Simulation summary

Compound	Symmetry	Case	Functional	Remark	⁶⁷Zn isotropic hyperfine interaction A_iso [MHz]	⁶⁷Zn anisotropic hyperfine constant b (A∥ = a + 2b) [MHz]
ZnO (zinc monoxide)	-	P(O), charge 0, spin 1/2, about C1 symmetry, nucleus: Zn with 3 O at 1.95 to 1.98 Å and 1 P at 2.29 Å, 2.29 Å from the atom with the most spin	PBEsol on HSE06 geometries	the isotropic part lacks core polarization	5.39	5.28
InGaZnO4	P2/m	Zn on In's site, Ga and Zn ordered in rows, charge +1, spin 1, on the In site with 6 O at a mean 2.19 Å, about Cs symmetry, nucleus: Zn with 6 O at 2.05 to 2.24 Å, part of the defect, 2.09 Å from the atom with the most spin	r²SCAN on HSE06 geometries	the isotropic part lacks core polarization	-33.8	-5.05